Computed values

With r2SCAN+SOC, we obtain for tetragonal nickel boride Ni₂B in I4/mcm, #140 (at 8 GPa) a density of states N(E) averaged over approximately EF ± 0.2 eV of 0.566 states/eV per atom. Calculations on tetragonal intermetallic LaZn₂Al₂ in P4/mmm, #123 (at the lattice parameters of SrZn₂Al₂) with PBEsol yield a density of states N(E) averaged over approximately EF ± 0.2 eV of 0.289 states/eV per atom, an intraband plasma frequency ωp (isotropic average) of 4.297 eV, a ħω_p,ab of 4.519 eV, a ħω_p,c of 3.812 eV, a (ρλ)_avg over directions of 19.44 10⁻¹⁶ Ω m² and an in-plane ρλ product of 17.57 10⁻¹⁶ Ω m². Calculations on YNi2GeP in I4mm with HSE06 yield a density of states N(E) averaged over approximately EF ± 0.2 eV of 0.315 states/eV per atom. Calculations on hexagonal scandium telluride ScTe in P6₃/mmc, #194 with HSE06 yield a density of states N(E) averaged over approximately EF ± 0.2 eV of 0.430 states/eV per atom.